DFT results

GW (G₀W₀@r²SCAN) gives GaGeSe in R-3m (start: r²SCAN) a calculated bandgap of 1.17 eV.
DFT-HSE06 predicts that HfCa6O8 in Cmmm has a calculated bandgap of 5.10 eV.
DFT-r2SCAN predicts that Ti4ZnN3 in P63/mmc has a calculated bandgap of 0.00 eV.
DFT-HSE06 gives Y2Si2O7 in C2/m a calculated bandgap of 5.64 eV.